## bare Ru(0001) slab, reaction [C4H9S]* + Ta(NtBu)(NMe2)3 → NMe2* + [C4H9S]Ta(NtBu)(NMe2)2 (Ta(NtBu)(NMe2)3 = (tert-butylimido)tris(dimethylamido)tantalum) at a full inhibitor layer of butanethiol (bound by BuSH → C4H9S* + ½ H2; 5.7 per nm²), less one molecule per cell,, A = 1.57 nm², P = 10 Pa
transition-state theory on optB88-vdW//r²SCAN+rVV10 results
remark: not checked against measurements; from a constrained structure, not a true saddle; the final products' energy is unknown; with estimated vibrations
log10 of the net rate per site in s⁻¹, ignoring competing reactions (150 °C): -56.8
log10 of the net rate per site in s⁻¹, ignoring competing reactions (250 °C): -47.2
log10 of the net rate per site in s⁻¹, ignoring competing reactions (350 °C): -40.7

## hydroxylated monoclinic HfO2(-111) slab with a terminal OH density of 2.3 nm⁻² and a bridging OH density of 2.3 nm⁻², tricarbonyl(trimethylenemethane)ruthenium adsorbed on a full inhibitor layer of (dimethylamino)trimethylsilane (bound by SiMe3(NMe2) + H* → SiC3H9* + C2H7N; 3.1 per nm²), A = 1.31 nm², P = 10 Pa
transition-state theory on rev-vdW-DF2//r²SCAN+rVV10 results
remark: not checked against measurements; with estimated vibrations
log10 of the equilibrium fractional coverage by the intact molecule, ignoring reactions (250 °C): -11.0

## disordered RuO2 adlayer on Ru(0001) with surface OH coverage of 3.8 per nm² (model of native RuOx on Ru), reaction O-H* + HfCpCl3 → O-HfCl3* + CpH (HfCpCl3 = trichloro(cyclopentadienyl)hafnium), 1.57 nm² supercell
rev-vdW-DF2//r²SCAN+rVV10 results
remark: not checked against measurements; its electronic state is in doubt; one patch of a glass that a learned potential made
reaction energy (from the separated reactants to the adsorbed products): -1.03 eV
reaction energy (from the separated reactants to the separated products): -0.29 eV
desorption energy of the gaseous product: 0.74 eV

## bare W(110), reaction C4H9S* + H2 → BuSH + H* at a full inhibitor layer of butanethiol (bound by BuSH → C4H9S* + ½ H2; 6.1 per nm²), 1.48 nm² cell, gas at 10 Pa
transition-state theory on r²SCAN+rVV10 results
remark: this method missed its lab check on layers' densities and losses
Arrhenius activation energy of desorption of the gaseous product (250 °C): 1.42 eV
log10 of the prefactor of desorption of the gaseous product in s⁻¹ (250 °C): 18.5
log10 of the rate constant of desorption of the gaseous product in s⁻¹ (250 °C): 4.8

## clean (100)-oriented TiN surface, reaction [C2H5S]* + Ru(EtCp)2 → EtCp* + [C2H5S]Ru(EtCp) (Ru(EtCp)2 = bis(ethylcyclopentadienyl)ruthenium) at a full inhibitor layer of ethanethiol (bound by EtSH → C2H5S* + ½ H2; 5.0 per nm²), less one molecule per cell,, 1.78 nm² supercell
rev-vdW-DF2//r²SCAN+rVV10 results
remark: not checked against measurements; from a constrained structure, not a true saddle
transition-state energy (relative to the separated reactants): 1.41 eV
activation barrier (from the adsorbed state): 2.26 eV

## methyl-functionalized amorphous SiO2 (model of SiOCH) with 2.8 Si-CH3/nm² and 1.4 OH/nm², reaction O-[C3H9Si]* + Cu(hfac)2 → O-Cu(hfac)* + [C3H9Si]hfac (Cu(hfac)2 = bis(hexafluoroacetylacetonato)copper) at a full inhibitor layer of (dimethylamino)trimethylsilane (bound by SiMe3(NMe2) + H* → SiC3H9* + C2H7N; 0.7 per nm²), A = 1.45 nm², P = 10 Pa
transition-state theory on HSE06-D3(BJ)//r²SCAN+rVV10 results
remark: not checked against measurements; an unconfirmed saddle; crowded by its periodic images; one patch of a glass that a learned potential made; the slab may have a lower form; with estimated vibrations
log10 of the rate constant of the reaction from the adsorbed state in s⁻¹ (250 °C): -8.1

## bare Cu(111), reaction Ta(NtBu)(NMe2)3 → C10H26N4Ta* + H* (by C-H scission; Ta(NtBu)(NMe2)3 = (tert-butylimido)tris(dimethylamido)tantalum) at a full inhibitor layer of butanethiol (bound by BuSH → C4H9S* + ½ H2; 6.1 per nm²), less one molecule per cell,, 1.48 nm² cell, gas at 10 Pa
transition-state theory on optB88-vdW//r²SCAN+rVV10 results
remark: not checked against measurements; a product has no bond to the surface, and might desorb; a surface atom is drawn up, over an unknown barrier; an unconfirmed saddle; assumes that the H is carried off; its electronic state is in doubt; with estimated vibrations
log10 of the net rate per site in s⁻¹, ignoring competing reactions (150 °C): -23.9
log10 of the net rate per site in s⁻¹, ignoring competing reactions (250 °C): -20.3
log10 of the net rate per site in s⁻¹, ignoring competing reactions (350 °C): -17.8

## hydroxylated wurtzite ZnO(0001) (5.6 bridging OH/nm²), (cyclopentadienyl)tris(dimethylamido)hafnium adsorbed, 1.08 nm² supercell
optB88-vdW//r²SCAN+rVV10 results
remark: not checked against measurements; a lower, reacted state exists; includes a rearrangement of the surface; the adsorbed molecule has a nearly broken bond; the polar slab has an unscreened field
molecular adsorption energy (negative if bound): -2.21 eV